Simulation summary

a-InGaZnO4 cooled at a rate of 3 × 10¹² K/s, In atom (with a share of the trapped electrons; neighbours O at 2.12, 2.19, 2.20, 2.28 and 2.28 Å; nearest metal In at 2.96 Å; 2.07 Å from the defect) at an O vacancy holding one H (charge -1; as H on metal; the missing O was bonded to 3 In; nearest metals In at 1.6 Å, In at 2.1 Å, In at 2.2 Å, Ga at 2.9 Å and Ga at 3.5 Å)
functional: r2SCAN
remark: such values missed their lab check, which had only other elements; a learned potential made the glass; metals trap two of the electrons, and in HSE06 such forms are almost never as stable as charge +1
QCC C_Q for In-115: 133 MHz
asymmetry parameter of the nuclear quadrupole interaction: 0.36